Simulation summary

Compound; Method; Remark; Result
the Σ13 (320)[001] symmetric tilt grain boundary in rock-salt TaC; r²SCAN; not checked against measurements; "grain boundary formation energy 2.138 J/m2; areal excess volume 0.53 angstrom"
Σ21 (4-21)[11-2] symmetric tilt grain boundary in diamond-cubic Si; r²SCAN; not checked against measurements; "σGB (grain boundary energy) 0.769 J/m2; volume expansion per unit grain boundary area 0.18 angstrom"